1. Pt2Cu5Ge (Pbam), neutral point defect Cu_Pt, 32-atom supercell: r²SCAN+SOC electronic DOS in a window of about ±0.4 eV centered on the Fermi energy 0.325 states/eV per atom
2. NbMo3C2N2 (P-6m2), neutral point defect V_Mo (next to 3 C and 3 N), 32-atom cell, chemical potentials of the pure elements: r2SCAN energy of formation 3.60 eV
3. Au2Zn3Sn2 (P6_3/mmc), point defect Cd_Au (11-fold site), 1 in every 12 substituted: optB88-vdW electronic DOS in a window of about ±0.4 eV centered on the Fermi energy 0.323 states/eV per atom
4. Mg3YZn3 (0001) (P6_3/m), 9.1 Å thick layer: HSE06 (remark: doubtful: it includes the strain energy of another functional's geometry) surface energy σ 0.90 J/m2
5. SnGe11 (Pmm2), neutral point defect V_Ge (site 2 of 7), 24-atom supercell: TPSS electronic DOS in a window of about ±0.4 eV centered on the Fermi energy 0.196 states/eV per atom
6. In2Al3P3Sb2 (R3m), Mg substituting for In (next to 1 P and 3 Sb), 1 in 8: HSE06 computed energy separation between the highest filled and lowest empty states 0.000 eV
7. MnRu5 (Amm2): PBEsol formation energy 0.00 eV atom⁻¹
8. VPd3 (Pm-3m), (111) surface, 6.6 Å film: PBEsol (remark: doubtful: the cells may be in different spin or electronic states, so their differences needn't come from the stated change) magnetization M 0.15 μB/atom
9. RbCl2 (I4/mmm): HSE06 volume per atom 38.7 A^3/atom
10. FeCo4Ni8 (C2/m), (110) surface, 9.5 Å film: CHGNet 0.3.0 (machine-learned potential) surface energy σ 1.89 J/m2
11. Ag3BrI2 (010) (Imm2), 20.2 Å thick layer: LDA ionisation energy 5.89 eV
12. minium (Pb3O4), point defect Rh_Pb (6-fold site), 1 in every 12 substituted: r2SCAN total spin magnetic moment of the cell 1 μB, highest spin moment of any atom 0.532 μB